Task: estimate the RPBE//r²SCAN+rVV10 result for the reaction Sr(NMe2)* + F* → Sr vacancy + SrF(NMe2)(g) at a top Sr atom (originally bonded to 7 F) on SrF$_2$ (111) (surface area of 1.29 nm² per cell) (remark: not checked against measurements).
Answer: energy change on desorption of the etch product 4.10 eV

Task: estimate the HSE06-D3(BJ)//r²SCAN+rVV10 result for the reaction Cu(SMe2)* + Cl* → Cu vacancy + CuCl(SMe2)(g) at a top Cu atom (originally bonded to 3 Cl) on CuCl (110) (surface area of 1.60 nm² per cell) (remark: not checked against measurements; the whole slab distorted, so it may not be the real surface).
Answer: energy change on desorption of the etch product 2.14 eV

Task: estimate the RPBE//r²SCAN+rVV10 result for the reaction Hf(NMe3)* + 4 F* → Hf vacancy + HfF4(NMe3)(g) at a top Hf atom (originally bonded to 6 F; already out on the surface, 6.3 Å from its lattice site) on fluorinated (-111)-oriented slab of monoclinic HfO$_2$ with 18.3 × 10¹⁴ fluorine atoms per cm² (after surface restructuring, in a cell of 1.31 nm²) (remark: not checked against measurements; the surface has many rebuilt forms, and lower ones may exist; the surface is metastable, as it has a lower form).
Answer: energy change on desorption of the etch product 0.60 eV

Q: What does ωB97M-V//r²SCAN+rVV10 give for the reaction Mn(SMe2)* + 2 Cl* → Mn vacancy + MnCl2(SMe2)(g) at a top Mn atom (originally bonded to 5 Cl) on MnCl$_2$ (10-14) (surface area of 1.58 nm² per cell) (remark: not checked against measurements)?
A: The energy change on desorption of the etch product is 3.14 eV.

Q: What does r²SCAN+rVV10 give for the reaction Sc(OiPr)2* + F* → Sc vacancy + ScF(OiPr)2(g) at a top Sc atom (originally bonded to 5 F) on five-coordinate site of ScF$_3$(100) (surface area of 1.62 nm² per cell) (remark: not checked against measurements; a state may be metastable; includes a rearrangement of the surface; the vacancy's form may be peculiar to r2SCAN+rVV10)?
A: The energy change on desorption of the etch product is 5.76 eV.

Task: estimate the ωB97M-V//r²SCAN+rVV10 result for the reaction LaBr3* → La vacancy + LaBr3(g) at a top La atom (originally bonded to 8 Cl) on LaCl$_3$ (10-10) (surface area of 1.96 nm² per cell) (remark: not checked against measurements).
Answer: energy change on desorption of the etch product 5.48 eV